DFT results

| Crystal | System | Method | r(O–La) for the newly formed bond, product [Å] |
|---|---|---|---|
| LaF3(0001) | ligand transfer F* + CF3COOH → CF3COO* + HF, which hands CF3COO to a top La atom (originally bonded to 9 F), 1.33 nm² cell | r²SCAN+rVV10 | 2.58 |